RPBE//r²SCAN+rVV10 run on α-cristobalite SiO2(101) with 4.9 Q3 silanols (single Si-OH) per nm², reaction O-Mn(EtCp)* + NH3 → O-Mn(NH2)* + EtCpH (co-reactant's ligand exchange; following O-H* + Mn(EtCp)2 → O-Mn(EtCp)* + EtCpH; the grafted Mn is bonded to one O and one OH of the surface), 1.63 nm² surface cell (remark: r2SCAN+rVV10 missed its lab check on barriers; a lower path may exist) finished: activation barrier (from the adsorbed state) = 1.04 eV, transition-state energy (relative to the separated reactants) = 0.69 eV